First-principles data

At the HSE06 ΔSCF on r²SCAN+rVV10 geometries level, a surface Ga atom (bonded to 3 O, and to C of the adsorbate; 0.2 Å below the adsorbate-free surface's top heavy atom) beside reacted hexafluorobutadiene (split into F (on Ga) and C4F5 (on Ga and O)) on clean β-Ga2O3(010) surface (adsorbed at a surface density of 0.73 × 10¹⁴ per cm²) (remark: its lab check passed, but had no case like this; the surface is metastable, as it has a lower form; other products may be lower) shows a Ga 2p3/2 binding energy shift relative to the substrate peak of -0.36 eV.

At the r²SCAN ΔSCF on r²SCAN+rVV10 geometries level, a surface Ga atom (bonded to 3 N, and to N of the adsorbate; level with the adsorbate-free surface's top heavy atom; one of 2 alike) beside the adsorbed product of the step N2H4 → NHNH2* + H* (N2H4 dissociates at a bond to H) on bare GaN(10-10) (coverage 1.01 per nm²) (remark: its lab check passed, but had no case like this; the product may have lower forms) shows a Ga 2p3/2 binding energy shift relative to the substrate peak of 0.23 eV, a ΔBE_initial(Ga 2p3/2) vs. substrate peak of 0.06 eV and a final-state contribution to the Ga 2p3/2 core-level shift relative to the substrate peak of 0.17 eV.

According to r²SCAN ΔSCF on r²SCAN+rVV10 geometries, a surface Ga atom (bonded to 3 O, and to N of the adsorbate; 1.0 Å below the adsorbate-free surface's top heavy atom) beside the adsorbed product of the step O-H* + O-Zr(NMe2)3* → (O)2Zr(NMe2)2* + HNMe2 (earlier: Zr(NMe2)4 binds at O-H and loses NMe2 as HNMe2) on amorphous InGaZnO4 with 6.9 OH per nm² (coverage 0.86 per nm²) (remark: its lab check passed, but had no case like this; one small patch, and a learned potential made the glass; the surface is metastable, as it has a lower form; the product may have lower forms) has a Ga 2p3/2 binding energy shift relative to the substrate peak of 0.37 eV, a ΔBE_initial(Ga 2p3/2) vs. substrate peak of 0.28 eV and a final-state contribution to the Ga 2p3/2 core-level shift relative to the substrate peak of 0.09 eV.

At the PBEsol ΔSCF on r²SCAN+rVV10 geometries level, a surface Ga atom (bonded to 3 As, and to F of the adsorbate; 2.4 Å below the adsorbate-free surface's top heavy atom) beside reacted ClF3 (split into Cl (on As), F (on As) and 2 × F (on Ga)) on bare GaAs(110) (coverage 0.74 per nm²) (remark: its lab check passed, but had no case like this; other products may be lower) shows a Ga 2p3/2 binding energy shift relative to the substrate peak of 0.43 eV.